{"compound": "ordered Hf₀.₅Zr₀.₅S₂", "space_group": "C2/m, no. 12", "system": "2D slab, 2-layer", "method": "optB88-vdW", "ionization energy [eV]": 6.75}
{"compound": "CuPt-ordered InGaP2", "space_group": "R3m", "system": "(11-20) surface, 6.1 Å film", "method": "LDA", "ionization energy [eV]": 5.54}
{"compound": "tetragonal ZrO₂", "system": "(1 0 0) slab, 9.1 Å thick film", "method": "r²SCAN", "ionization energy [eV]": 5.30}
{"compound": "SrFe₂As₂ (strontium iron arsenide)", "space_group": "I4/mmm, no. 139", "system": "(1 0 1) slab, 3.8 Å thick film", "method": "PBE", "remark": "doubtful", "ionization energy [eV]": 4.41}
{"compound": "SnO (tin oxide)", "space_group": "Pmn2₁, no. 31", "system": "2D slab, 1 monolayer", "method": "rVV10", "ionization energy [eV]": 5.56, "experiment": "SnO (P4/nmm): ionisation energy = 4.65 eV (film, p-type, measured in air, photoelectron spectroscopy in air)"}
{"compound": "Sc3Ga2N5", "space_group": "I4/mmm", "system": "(110) surface, 8.8 Å film", "method": "PBE", "ionization energy [eV]": 3.68}
{"compound": "Si2GeN4", "space_group": "P21/m", "system": "(010) surface, 5.9 Å film", "method": "HSE06@PBE", "ionization energy [eV]": 7.05}
{"compound": "MgBe₂As₂ (magnesium beryllium arsenide)", "space_group": "P-3m1, no. 164", "system": "(11-20) slab, 11.3 Å thick film", "method": "HSE06@PBE", "ionization energy [eV]": 4.87}
{"compound": "ordered PtS₀.₅Se₁.₅", "space_group": "P2/m, no. 10", "system": "2D slab, 1 monolayer", "method": "LDA", "ionization energy [eV]": 6.11}
{"compound": "CdHgSeTe", "space_group": "R3m, no. 160", "system": "(11-20) slab, 8.9 Å thick film", "method": "RPBE", "ionization energy [eV]": 5.21}
{"compound": "Ti2N2ClBr", "space_group": "R3m", "system": "sheet, 3 layers", "method": "rSCAN", "remark": "doubtful", "ionization energy [eV]": 5.41}
{"compound": "LuNbO₄ (lutetium niobium oxide)", "space_group": "I4₁/amd, no. 141", "system": "(1 1 0) slab, 5.0 Å thick film", "method": "HSE06@PBE", "ionization energy [eV]": 8.71}
{"compound": "SrCd2Sb2", "system": "(11-20) film, about 9 Å thick, with P for the outermost Sb", "method": "PBE+D3(BJ)", "ionization energy [eV]": 3.61}
{"compound": "HfZr3O8", "space_group": "Immm", "system": "(001) surface, 6.9 Å film", "method": "r²SCAN", "ionization energy [eV]": 7.70}
{"compound": "ordered Si₀.₅Ge₀.₂₅Sn₀.₂₅", "space_group": "R3m, no. 160", "system": "(11-20) slab, H-passivated thin film, t = 8.1 Å", "method": "r²SCAN", "ionization energy [eV]": 4.71}
{"compound": "Bi₂GaSbS₆", "system": "2D slab", "method": "RPBE", "remark": "doubtful", "ionization energy [eV]": 5.82}
{"compound": "ZnAsS", "space_group": "Pnma, no. 62", "system": "(0 1 0) slab, 7.4 Å thick film", "method": "PBEsol", "ionization energy [eV]": 4.64}
{"compound": "TiSTe", "system": "Te_{Ti}× center in a sheet, +3% in-plane biaxial strain, 36-atom supercell", "method": "r²SCAN+D3(BJ)-ATM", "remark": "doubtful", "ionization energy [eV]": 5.00}
{"compound": "AlBN2", "space_group": "P3m1", "system": "(11-20) surface, 5.7 Å film", "method": "LDA", "ionization energy [eV]": 5.38}
{"compound": "BeGeAs₂", "space_group": "R3m, no. 160", "system": "(11-20) slab, 3.8 Å thick film", "method": "r²SCAN", "ionization energy [eV]": 5.56}
{"compound": "Sc₂Te₃ (scandium telluride)", "system": "2D slab", "method": "PBE", "ionization energy [eV]": 5.32}
{"compound": "MgCdZnO3", "space_group": "P3m1", "system": "(11-20) surface, 6.7 Å film", "method": "PBE", "ionization energy [eV]": 5.66}
{"compound": "zinc blende CdO", "system": "(1 1 0) slab, 10.8 Å thick film", "method": "HSE06", "ionization energy [eV]": 6.61}
{"compound": "CuPt-ordered In₀.₅Ga₀.₅Sb", "system": "(11-20) slab, 4.5 Å thick film", "method": "HSEsol", "ionization energy [eV]": 5.31}
{"compound": "InAs (indium arsenide)", "system": "slab cut parallel to the (110) plane, ~9 Å thick, outermost As replaced by N", "method": "HSE06@PBE", "ionization energy [eV]": 5.21}
{"compound": "BiSbSeTe₂", "space_group": "R3m, no. 160", "system": "2D slab, 2-layer", "method": "PBE+D3(BJ)", "remark": "doubtful", "ionization energy [eV]": 4.98}
{"compound": "WMoS2Se2", "space_group": "Pm", "system": "sheet, 1 layer", "method": "PBE+D3(BJ)", "remark": "doubtful", "ionization energy [eV]": 5.13}
{"compound": "ordered Mg₀.₅Zn₀.₅O", "space_group": "P3m1, no. 156", "system": "(11-20) slab, 9.8 Å thick film", "method": "PBEsol", "ionization energy [eV]": 5.76}
{"compound": "theta-Al₂O₃", "system": "(1 0 0) slab, 17.4 Å thick film", "method": "PBE", "ionization energy [eV]": 6.84}
{"compound": "GeC", "space_group": "P6₃/mmc, no. 194", "system": "2D slab, 3-layer", "method": "LDA", "ionization energy [eV]": 4.85}
{"compound": "HfO2", "system": "(001) film, about 10 Å thick, with S for the outermost O", "method": "PBE", "ionization energy [eV]": 6.85}
{"compound": "SnSi₅ (tin silicide)", "space_group": "I-4m2, no. 119", "system": "(1 0 0) slab, H-passivated thin film, t = 7.9 Å", "method": "PBE", "ionization energy [eV]": 4.49}